Simulation summary

clean 2×1-reconstructed Si(001) surface, band of the Si-H stretch of SiH3 bonded to Si (the lower in wavenumber of 2 such; one mode per cell) at the reacting site after the step Si2H6(g) → Si2H5* + H* (at the two atoms of one dimer (bare Si and bare C)), 2.4 nm² supercell by rev-vdW-DF2 (remark: the product may have lower forms) => mean length of the stretching bonds 1.513 Å
amorphous SiO2 with a surface OH density of 4.1 nm⁻², band of the symmetric Si-C stretch of CH3 bonded to Si (mixed with the motion of the slab's own bonds; one mode per cell) at the reacting site before the step O-H* + O-SiMe2(NMe2)* → (O)2SiMe2* + HNMe2 (earlier: SiMe2(NMe2)2 binds at O-H and loses NMe2 as HNMe2), 1.5 nm² supercell by r2SCAN+rVV10 (remark: one small patch, and a learned potential made the glass) => mean length of the stretching bonds 1.852 Å, Cartesian force constant between the bond's two atoms (along the bond) 15.7 eV/Å²